formula & space group & system & theory & remark & result \\
\hline
m-zirconium(IV) oxide & - & zirconium-site manganese (MnZr), total magnetic moment 4 μB for q = -1 and 5 μB for q = -2 & r2SCAN & such barriers missed their lab check, and real ones can be far lower & ΔEb for e⁻ capture (Marcus), initial charge state -1 0.04 eV \\
indium monophosphide & F-43m & P vacancy at the In core of the Lomer dislocation, Burgers vector 1/2⟨110⟩, line along ⟨110⟩, glide plane (001), core structure: 5/7 ring, one defect per 16.7 Å of line & r2SCAN & not checked against measurements; the crystal between the cell's cores is strongly sheared & +1/-1 charge-state transition energy in the bulk crystal, away from the dislocation, referenced to the bulk valence band edge 0.76 eV \\
H₃SiO₄⁻ binding to [Ce(H₃SiO₄)(H₂O)₇]³⁺ in water (giving [Ce(H₃SiO₄)₂(H₂O)₆]²⁺ + H₂O) & - & ligand, in any protonation state: silicate & ωB97M-V/C-PCM//B3LYP-D4 with no outer waters & the same calculation in ωB97M-V/SMD missed its lab check & log₁₀ K_bind (25 °C) 31.3 \\
molybdenum & Im-3m & substitutional-interstitial Mn-H pair (Mn on the Mo site), separated by 2.80 Å, 2 host atoms adjacent to both, 4 Mo around H, 108-site supercell & r2SCAN & - & relaxation volume change ΔV_rel on pairing 0.2 Å^3; max. displacement of a matrix atom 0.09 Å; QTAIM atomic charge q(Mn) 0.28 e; nearest Mn–Mo separation 2.74 Å; off-centre shift of manganese relative to its lattice site 0.02 Å; QTAIM atomic charge q(H) -0.54 e \\
α-cristobalite SiO2(101) with 4.9 Si-CH3 per nm² & - & F atom (in C4F6; bonded to C; F-C 1.37 Å; one of 3 alike) of reacted hexafluorobutadiene (turned into C5H3F6 (with CH3 from the slab, on Si)), coverage 0.61 per nm² & PBEsol ΔSCF on r²SCAN+rVV10 geometries & not checked against measurements; other products may be lower & F 1s core-electron binding-energy shift relative to molecular C₄F₆ in the gas phase, F bound to C, mean over 6 atoms -2.39 eV \\
interstitial Ga near the a-SiO₂/a-InGaZnO₄ interface (model 2) & - & 0.9 Å past interface 2 into the amorphous InGaZnO₄, for q = +3 bound to 5 O, for q = +1 bound to 3 O + 1 Si & HSE06 & one site in one model & net magnetic moment (spin only) in charge state +3 0.00 μ_B; d_min of the Ga atom (bond to O, q = +3) 1.876 Å; q_IAO(Ga), charge state +3 1.10 e \\
amorphous indium zinc oxide with an atomic In:Zn ratio of 1:2 & - & Zn atom (bonded to 5 O; to 4 O without the defect; 3.16 Å from the defect) at interstitial H (charge -1; as a hydroxyl; nearest metals Zn at 2.5 Å, In at 2.8 Å, Zn at 2.9 Å, Zn at 3.1 Å and In at 3.1 Å) & HSE06 on r²SCAN geometries & such values missed their lab check; a learned potential made the glass; it may ionize in a larger cell; metals trap two of the electrons, and in HSE06 such forms are almost never as stable as charge +1 & electric quadrupole interaction constant C_Q(⁶⁷Zn) -30.5 MHz \\
tantalum disilicide & P6₂22 & C40 crystal, stretched in the [10-10] direction, cell otherwise free to relax & r2SCAN & - & Young's modulus E in the linear elastic regime 356 GPa \\
hydroxyl-covered monoclinic HfO₂(-111) with OH densities of 2.3 nm⁻² (terminal) and 2.3 nm⁻² (bridging) & - & Cl atom (bonded to Hf, and to Hf of the surface) of intact adsorbed HfCp2Cl2, adsorbed at an areal density of 0.76/nm² & r²SCAN ΔSCF on r²SCAN+rVV10 geometries & not checked against measurements & core-level Cl 2p3/2 binding-energy shift (relative to Cl bonded to Hf in gaseous HfCp2Cl2) -0.77 eV; initial-state part of the Cl 2p3/2 shift (relative to Cl bonded to Hf in gaseous HfCp2Cl2) 0.44 eV; final-state (screening) part of the Cl 2p3/2 shift (relative to Cl bonded to Hf in gaseous HfCp2Cl2) -1.21 eV \\
the aqueous half-reaction [CeF3(H2O)5]⁺ + e⁻ ⇌ [CeF3(H2O)4] + H2O & - & - & LC-ωPBE-D3(BJ)/SMD//B3LYP-D4 with no outer waters and a literature proton hydration energy & the same calculation in ωB97M-V/SMD missed its lab check; the method's mean absolute error on like measurements is 0.44 V & standard electrode potential relative to the standard hydrogen electrode (SHE) 1.41 V \\
NH₃-mediated hydrolytic rupture of the Si-H bond in Si(OSiH₃)₂(SiH₃)-H (aq), a cluster model of the native oxide on Si & - & 3 additional explicit water molecules, 1 M etchant, associative mechanism & r²SCAN-D4/SMD//B3LYP-D4 & this method missed its lab check & maximum Gibbs energy rise from the reactants or any minimum to a later transition state at 25 °C 41.9 kJ mol⁻¹; base-10 logarithm of the per-bond Eyring rate in s⁻¹ at 25 °C and an etchant concentration of 1 mol L⁻¹ 5.4 \\
wurtzite GaN with In on 8.33% of the cation sites & - & (0001) film at -3% biaxial strain, one quasi-random Ga44In4N48 cell, uniform polarization reversal through the layered hexagonal structure & r²SCAN+rVV10 & not checked against measurements & polarisation switching barrier 687.8 meV per formula unit; energy of the switched state relative to the initial state, with the dopant sites unchanged 0.0 meV per formula unit; Psp (half the switching charge along c) 144.6 μC/cm² \\
Br loss from SiBr₂I₂* to give SiBrI₂* and Br* on the Si-terminated (210) facet of HfSi (axis convention b < c < a) & - & - & RPBE//rev-vdW-DF2 & it probably has a faster way to split & ETS relative to the gas-phase reactant -1.06 eV \\
4H-carborundum & - & defect pair of silicon-site vanadium and silicon-site scandium, on two quasi-cubic Si lattice sites, total spin moment 1 μB in the -1 charge state and 2 μB in the -2 charge state & HISS & the pair isn't bound at some charges & mass-weighted displacement ΔQ between charge states -1 and -2 0.75 amu^½ Å; ΔR_max between charge states -1 and -2 0.12 Å \\
θ-aluminum(III) oxide & C2/m & aluminum-site magnesium (MgAl), charge +1, spin 1, on the Al site with 6 O at a mean 1.93 Å, about Cs symmetry, nucleus: O with 3 Al at 1.77 to 1.87 Å, 2.62 Å from the atom with the most spin, mean of 2 alike & HSE06 & - & ¹⁷O principal hyperfine coupling constant (smallest in magnitude) -0.12 MHz; ¹⁷O principal hyperfine coupling constant (middle by magnitude) -0.14 MHz; oxygen-17 hyperfine interaction tensor eigenvalue farthest from zero -16.2 MHz; A_iso^core(¹⁷O) 4.31 MHz \\
the gas-phase ligand exchange Rh(hfac)(CO)2 + Si2H6 → RhH(CO)2 + CF3C(O)CHC(CF3)OSiH2SiH3 & - & hfac: hexafluoroacetylacetonate & PBE0-D3(BJ)//ωB97X-D3(BJ) & not checked against measurements & singlet TS enthalpy at 298 K with respect to the isolated reactants (step 2 of 2) 111.6 kJ mol⁻¹ \\
a-Ga₂O₃ & - & O atom (bonded to 3 Ga; 3.63 Å from the defect) at interstitial H (charge -1; as a hydroxyl; nearest metals Ga at 2.3 Å, Ga at 2.3 Å, Ga at 2.4 Å, Ga at 2.5 Å and Ga at 2.9 Å) & LAK on r²SCAN geometries & such values missed their lab check; a learned potential made the glass; metals trap two of the electrons; includes a lasting rearrangement of the glass & ¹⁷O quadrupole coupling constant (C_Q) 5.32 MHz \\
interstitial H near SiO₂ on polar GaN faces & - & 4.8 Å into the GaN from interface 2, the N face, (000-1), of GaN against SiO2, bonded to 1 N at charge +1, bonded to 3 Ga at charge -1, Fermi level at the VBM of GaN, against H2 molecules & r2SCAN & one site in one model; not checked against measurements & ΔHf (q = +1) -0.10 eV; ΔHf (q = 0) 2.90 eV; ΔHf (q = -1) 4.35 eV \\
otherwise H-passivated Si(001)-(2×1) surface & - & band of the umbrella of GeH3 bonded to Ge (mixed with the umbrella of GeH3 bonded to Si; one mode per cell) at the reacting site after the step Ge2H6(g) → GeH3* + GeH3* (at the two atoms of one dimer (bare Si and bare Ge)), in-plane cell area of 2.4 nm² & r²SCAN+rVV10 & the product may have lower forms & harmonic frequency 763 cm⁻¹; ν̃_harm with H replaced by ²H 548 cm⁻¹ \\
CH₃OH* decomposition to CH₂OH* and H* on the (111) face of rhodium carrying 1.9 acetylacetonate groups per square nanometer & - & 1.57 nm² cell, acac: acetylacetonate & r²SCAN+rVV10//rev-vdW-DF2 & the same calculation in rev-vdW-DF2 missed its lab check on clean surfaces' barriers; the barrier may be too high, as the path starts above the reactants' lowest state; the slab's lower magnetic state isn't used & ETS − EIS, with the adsorbed reactant as initial state 0.84 eV; transition-state energy relative to the separately adsorbed products 0.72 eV \\
SiH₂I₂* → SiHI₂* + H* on Cl-precovered, Si-terminated Mo₃Si(110) (8.9 Cl/nm²) & - & in-plane cell area 1.35 nm² & harmonic transition-state theory on optB88-vdW//rev-vdW-DF2 & the same calculation in rev-vdW-DF2 missed its lab check on clean surfaces' barriers; the surface itself rearranges; the barrier may be too high, as the path starts above the reactants' lowest state; the layer rearranges into a higher form than its reference, and a lower one may exist & log10 of the backward rate constant in site⁻¹ s⁻¹ at 300 °C and unit coverages -3.4 \\
Co impurity at the coincidence-matched Ir(111)/Ta(110) (bcc) heterointerface & - & Γ = 1/0.77 atoms/nm², 6:5 interface supercell, twisted by 19.5°, Ta lattice strained 0.8% and -1.3% & PBEsol & the same calculation in r2SCAN missed its lab check; an idealized interface, with no sites tried inside the Ta; the conductor would break within itself first & effect of solute on work of separation, per solute atom, Rice-Wang (positive = cohesion-enhancing, negative = embrittling), Ta-side fracture surface carrying the solute 0.30 eV \\
InAlP2 (P-4m2) with Te on 1.56% of the P sites (3.4×10²⁰ cm⁻³) & - & ordered alloy, periodic array of neutral dopants, at the undoped r2SCAN lattice, no spin-orbit coupling & r2SCAN & not checked against measurements & dopant-induced VB edge shift (host-core reference) -0.018 eV; unfolded spectral weight of the valence band maximum 99 %; projection of the VBM state onto Te 1.2 %; CBM energy of the doped crystal relative to the pristine CBM, after alignment at the host cores -0.040 eV; Bloch character retained by the conduction band edge 97 %; fraction of the conduction band edge state on tellurium 1.1 % \\
bare Ru(0001) surface & - & band of the N-C stretch of CH3 bonded to N (one mode per cell) at the reacting site after the step NMe2* → NMe* + CH3* (earlier: NMe2 is adsorbed alone), in-plane cell area of 1.0 nm² & r²SCAN+rVV10 & such values missed their lab check in r2SCAN+rVV10; the product may have lower forms & harmonic frequency 1071 cm⁻¹ \\
reaction Ti(N(CH3)2)3(Cp)* → Ti(N(CH3)2)2(Cp)* + N(CH3)2* on Si-terminated C54-TiSi2(111) precovered with 17.6 Ti per nm² & - & in-plane cell area 1.82 nm² & harmonic transition-state theory on r²SCAN+rVV10//rev-vdW-DF2 & the same calculation in rev-vdW-DF2 missed its lab check on clean surfaces' barriers; the program warned about an electronic state; an adsorbed state may be short-lived; the surface itself rearranges; may be too fast, as any rise to the separated fragments isn't counted & lg(k_fwd/s⁻¹) at 200 °C 6.1; lg(k_fwd/s⁻¹) at 300 °C 7.1; lg(k_fwd/s⁻¹) at 400 °C 7.9 \\
sphalerite-type ZnS(110) with a 2:1 mix of molecular and dissociated (SH + H) H₂S, totaling one molecule per surface Zn & - & band of the rock of SH2 bonded to Zn (mixed with the wag of SH2 bonded to Zn; 3 modes per cell) at the reacting site before the step S-H* + SiMe3(NMe2) → S-SiMe3* + HNMe2, in-plane cell area of 1.2 nm² & PBEsol & not checked against measurements & infrared band strength per cell for out-of-plane polarisation 1.5 km/mol \\
bare, unpassivated NiSi(010) (space group No. 62, Pnma setting, b shortest) & - & C atom (bonded to O and Co) of intact adsorbed CoCp(CO)2, adsorbed at an areal density of 0.89/nm² & r²SCAN on r²SCAN+rVV10 geometries & the thin slab distorts; the surface is metastable, as it has a lower form; partly dissociated, with a bond stretched by over 18% & Q_Bader of C (ground state) 0.92 e; Bader charge on core-ionised C, counting the hole's positive charge 0.28 e; Bader electrons gained by the adsorbate upon core-hole creation (overestimates the charge transfer) 0.91 \\
β-trisilicon tetranitride & - & silicon-site potassium (KSi), q = -3, K relaxed off-site to a vacancy–interstitial-like geometry, no electron–phonon scattering, defect density 1e20 cm⁻³, isotropic average & r²SCAN + T-matrix and Boltzmann transport & this method missed its lab check on dopants that give free carriers; the defect's scattering is probably a little low; this method makes the pure crystal's conductivity far too high; a defect's relative effect may be much too large; rough, as a distortion around the defect is nearly unstable & phonon thermal conductivity degradation (T = 300 K) 62 % \\
amorphous 3:2:1 indium-gallium-zinc oxide & - & O atom (bonded to 3 In and 1 Zn; 2.42 Å from the defect) at an O vacancy (charge +2; the missing O was bonded to 1 In, 1 Ga and 2 Zn; nearest metals Ga at 2.3 Å, Zn at 2.3 Å, Zn at 2.5 Å, In at 2.6 Å and Zn at 3.1 Å) & r2SCAN & not checked against measurements; a learned potential made the glass; without the cell's charged background, about 0.2 eV higher per unit of positive charge; with the core hole its sign may differ & initial-state O 1s core-level binding energy shift relative to the O average in the defect-free film 0.04 eV; initial-state O 1s core-level binding energy shift relative to the same atom in the defect-free structure 0.17 eV \\
amorphous Ga-Zn oxide (Ga:Zn = 1:5) & - & O atom (bonded to 4 Zn; 3.25 Å from the defect) at an O vacancy (charge 0; the missing O was bonded to 1 Ga and 3 Zn; nearest metals Ga at 1.5 Å, Zn at 1.6 Å, Zn at 2.7 Å, Zn at 2.8 Å and Zn at 3.1 Å) & HSE06 on r²SCAN geometries & such values missed their lab check; a learned potential made the glass & ¹⁷O quadrupole coupling constant (C_Q) 1.07 MHz \\
SiF3 adsorbed on Si-terminated NbSi2(10-12) precovered with 5.2 Cl per nm² & - & 1.53 nm² cell & optB88-vdW//rev-vdW-DF2 & the same calculation in rev-vdW-DF2 missed its lab check on clean surfaces & formation energy referenced to gas-phase HF, SiH₄ and H₂ -4.53 eV; adsorption energy difference from the bare surface (positive if weaker) 0.05 eV \\
an adatom of In on free-standing monolayer GaSe & - & - & dielectric-dependent range-separated hybrid r²SCAN & such values missed their lab check & (1+/0) CTL above the VBM 2.69 eV; (1+/0) CTL below the CBM 1.04 eV; ε(+1/0) − E_vac -4.10 eV; (0/1-) CTL above the VBM 2.72 eV; (0/1-) CTL below the CBM 1.01 eV; ε(0/-1) − E_vac -4.07 eV \\